According to rev-vdW-DF2, the bond scission of adsorbed CH3C(O)CHC(CH2)O that gives CH3CCHC(CH2)O* and O* on molybdenum (321) (remark: this method missed its lab check) has an activation barrier relative to the adsorbed reactant of 0.65 eV.

At the DFT-r2SCAN level, an O atom (neighbours Ga at 1.82 Å (which has 4 O), Ga at 1.89 Å (4 O), Ga at 2.11 Å (5 O); 2.31 Å from the defect) at an O vacancy (charge +2; the missing O was bonded to 4 Ga; nearest metals Ga at 2.1 Å, Ga at 2.2 Å, Ga at 2.3 Å, Ga at 2.4 Å and Ga at 3.3 Å) in Ga2O3 in the amorphous phase (remark: such values missed their lab check; a learned potential made the glass) shows an oxygen-17 quadrupolar coupling C_Q of 6.36 MHz and a quadrupolar asymmetry of 0.23.

At the DFT-r2SCAN level, an O atom (bonded to 3 In and 1 Zn; 3.44 Å from the defect) at an O vacancy holding one H (charge -1; as H on metal; the missing O was bonded to 1 In, 2 Ga and 1 Zn; nearest metals Ga at 1.8 Å, Ga at 2.1 Å, In at 2.3 Å, Zn at 2.4 Å and In at 3.7 Å) in InGaZnO4 in the amorphous phase (remark: such values missed their lab check; a learned potential made the glass; metals trap two of the electrons, and in HSE06 such forms are almost never as stable as charge +1) shows an oxygen-17 quadrupolar coupling C_Q of 2.92 MHz and a quadrupolar asymmetry of 0.27.

At the DFT-PBEsol level, O_1 on Ag(111) (remark: the same calculation in r2SCAN+rVV10 missed its lab check on barriers) shows an adatom migration barrier for hopping in the most favorable direction of 0.346 eV.

At the r2SCAN+rVV10 level, Fe_Hf point defect in suspended monolayer 1T-HfS2 (remark: not checked against measurements) shows a formation energy when neutral (from bcc Fe and hcp Hf) of 5.29 eV.

At the ωB97M-V//PBE0-D3(BJ) level, gaseous CoCl2(NHMe2) shows a spin multiplicity of the lowest-energy spin state of 4.

At the HSE06 on r2SCAN geometries level, an O atom (bonded to 1 In, 1 Ga and 1 Zn; 2.98 Å from the defect) at an O vacancy holding one H (charge +1; as H on metal; the missing O was bonded to 1 In, 1 Ga and 1 Zn; nearest metals Ga at 1.9 Å, Zn at 2.3 Å, In at 2.6 Å, Zn at 3.0 Å and In at 3.5 Å) in amorphous oxide with a metal composition of In:Ga:Zn = 4:2:3 (remark: such values missed their lab check; a learned potential made the glass) shows an oxygen-17 quadrupolar coupling C_Q of 4.49 MHz.

According to ωB97M-V/SMD//B3LYP-D4 with no outer waters, [MoCl6]²⁻(aq) (octahedral, S = 1) (remark: a species may have a lower form) has a HOMO energy of -8.627 eV, an E_LUMO (possibly a diffuse state) of -1.696 eV, a ΔG_solv (implicit solvent) of -664.1 kJ/mol and a magnitude of the dipole moment with the center of mass as origin of 0.00 D.

According to harmonic transition-state theory on r2SCAN+rVV10//rev-vdW-DF2, the bond scission of adsorbed CH3C(O)C(CH)CH2 that gives CH2C(CH)C(CH2)O* and H* on ruthenium (10-11) (remark: the same calculation in rev-vdW-DF2 missed its lab check on barriers) has a log10(k_f/s⁻¹) at 200 °C of 8.4, a log10(k_f/s⁻¹) at 300 °C of 9.2, a log10(k_f/s⁻¹) at 400 °C of 9.7 and a log10(k_rev/s⁻¹) at 300 °C, per site at unit coverages of 5.1.

According to optB86b-vdW on r2SCAN geometries, Ru diffusion by exchange with a vacancy in cubic C1 Ta1 in Fm-3m, No. 225 (occupying the C lattice site, associated with a missing C atom) (remark: not checked against measurements; activation energies built on it missed their lab check) has an E_m (3D) of 2.73 eV and a highest saddle-point energy for solute jumps, relative to the most stable solute–vacancy pair of 1.56 eV.

At the HSE06-D3(BJ)//r2SCAN+rVV10 level, the reaction O-H* + HfCl4 → O-HfCl3* + HCl on Si(100)-(2×1) with one Si–OH and one Si–H per dimer and all Si–OH sites along the same edge of the row (1.18 nm² periodic slab model) (remark: not checked against measurements) shows an E(adsorbed products) − E(separated reactants) of -0.77 eV, a reaction energy from the separated reactants to the separated products of -0.62 eV and a reaction energy for desorption of the gaseous product of 0.15 eV.

At the optB88-vdW//r2SCAN+rVV10 level, the reaction Hacac → acac* + H* (by O-H scission, opening one of the surface's Si-O bonds; Hacac = acetylacetone (enol)) on SiOCH model surface of methylated a-SiO2 (2.8 Si-CH3/nm², 1.4 OH/nm²) (1.45 nm² periodic slab model) (remark: r2SCAN+rVV10 missed its lab check on barriers; a lower path may exist; one patch of a glass that a learned potential made; the slab may have a lower form) shows a transition-state energy relative to the adsorbed state of 1.73 eV and a ΔE_TS (vs. separated reactants) of 0.72 eV.

At the r2SCAN+rVV10 level, the reaction N-H* + SiMe3(NMe2) → N-SiMe3* + HNMe2 (SiMe3(NMe2) = (dimethylamino)trimethylsilane) on TiN(111), with a full layer of NH in the places of the next N (0.93 nm² cell) shows a Bader charge of the reacting H atom at the transition state of 0.47 e and a Bader charge of the reacting Si atom at the transition state of 2.84 e.

At the rev-vdW-DF2//r2SCAN+rVV10 level, the reaction HfCp(NMe2)3 → Hf(C5H5)(NMe2)2* + NMe2* (HfCp(NMe2)3 = (cyclopentadienyl)tris(dimethylamido)hafnium) at a full inhibitor layer of benzotriazole (bound by benzotriazole → C6H5N3*; 2.0 per nm²) on clean tungsten (110) surface (1.48 nm² periodic slab model) (remark: not checked against measurements; an unconfirmed saddle) shows a ΔE_TS (vs. separated reactants) of 1.59 eV, a transition-state energy relative to the adsorbed state of 2.63 eV and a change in transition-state energy on inhibition, inhibited minus uninhibited, most favourable site on each surface of 3.97 eV.

At the r2SCAN+rVV10//rev-vdW-DF2 level, N(CH3)3/δ-Ni2Si(100) (Ni-terminated, axes b < a < c) (remark: the same calculation in rev-vdW-DF2 missed its lab check) shows an adsorption energy, with more negative values meaning stronger binding of -1.70 eV and an E_form (ref. CH4(g), NH3(g), H2(g)) of 1.26 eV.

At the ωB97M-V/SMD//B3LYP-D4 level, aqueous Si(NH2)2-NH in the ring Si(NH2)2NH(SiH2NH)2 (pre-attack state, target bond denoted by the dash) shows a Wiberg bond order between the central Si and the leaving N of 0.75, an IAO net charge q(Si) of the central atom of 1.74 e, a charge of the departing N atom in the intrinsic atomic orbital basis of -1.21 e, a HOMO energy of -9.247 eV and an E_LUMO (possibly a diffuse state) of 0.803 eV.

At the r2SCAN+rVV10 level, a freestanding (112)-oriented tetragonal Hf0.5Zr0.5O2 (P42/nmc) thin film with a thickness of 8 cation layers (indexed on a 3.6 × 3.6 × 5.2 Å cell, Hf and Zr in alternate planes, in-plane lattice relaxed, with areas as cut, bare) (remark: not checked against measurements; the film left that phase as it relaxed, and what it became depends on the search) shows a slab energy in excess of the bulk crystal divided by the total area of both surfaces of 1.758 J m-2, an energy above the bulk monoclinic (P21/c) polymorph of 597.9 meV per cation and a vacuum-level difference ΔE_vac between the two sides (absolute value) of 0.00 eV.

According to optB88-vdW//rev-vdW-DF2, NH adsorbed on the (010) surface of ScSi with mixed Sc/Si termination (lattice parameters c < a < b) (remark: the same calculation in rev-vdW-DF2 missed its lab check; the program warned about an electronic state) has a formation energy relative to NH3(g) and H2(g) of -0.54 eV.

According to ωB97X-D3(BJ), gaseous TeOF3 (name: trifluorooxotellurium) has a lowest Hirshfeld spin population among the fluorine atoms of -0.01 and a maximum Hirshfeld net spin (α − β) at any one fluorine centre of 0.04.

According to HISS, normal O site near the interface of an amorphous HfO2 film on amorphous In3GaZn2O8 (3.9 Å into the amorphous In3GaZn2O8 from interface 2, total charge +1, reaction: O-H → H on another O, sought towards the channel's middle) (remark: one path at one site in one model; not checked against measurements) has a ΔE‡ (forward) of 0.27 eV.

According to DFT (LDA), polar orthorhombic (Pca21) Hf0.5Zr0.5O2 with Ca on 6.25% of the cation sites and compensating vacancies on 3.12% of the O sites ((001) film at +2% biaxial strain, one quasi-random Hf15Zr15Ca2O62 cell, single domain, axis 1 the long one and 3 along the polarization as counted from fluorite) (remark: not checked against measurements) has an elastic constant C11 of 305 GPa, an elastic constant C22 of 354 GPa, an elastic constant C33 of 341 GPa, an elastic constant C23 of 115 GPa, an elastic constant C13 of 103 GPa and an elastic constant C12 of 107 GPa.

At the binary-encounter-Bethe (BEB) theory on Hartree-Fock orbitals with an ωB97M-V threshold level, gaseous TiF(OH)2 (name: fluorodihydroxotitanium) (remark: not checked against measurements; Hartree-Fock's electronic state may differ from DFT's) shows a total ionization cross section at an incident electron energy of 10 eV of 0.0712 Å², a total ionization cross section at an incident electron energy of 12 eV of 0.161 Å², a total ionization cross section at an incident electron energy of 15 eV of 0.490 Å², a total ionization cross section at an incident electron energy of 20 eV of 1.77 Å², a total ionization cross section at an incident electron energy of 30 eV of 4.10 Å² and a total ionization cross section at an incident electron energy of 50 eV of 6.37 Å².

According to TASK, interstitial O near the orthorhombic HfO2(100)/amorphous SiO2 interface (1.3 Å into the amorphous SiO2 from interface 1, bonded to 1 O + 1 Si at charge 0, bonded to 1 Hf + 1 Si at charge -2) (remark: one site in one model; the same calculation in HSE06 missed its lab check) has an ε(0/-2) − E_VBM (orthorhombic HfO2) of 1.17 eV.

At the DFT-r2SCAN level, a substitutional Ru impurity at the Al site in monoclinic ordered In0.125Al0.875N in Cm, No. 8 (chemically ordered alloy, 4b site, 4 N neighbors, mean bond length 1.90 Å) (remark: this charge state isn't settled) shows a Bader charge of the Ru atom in charge state -1 of 0.72 e.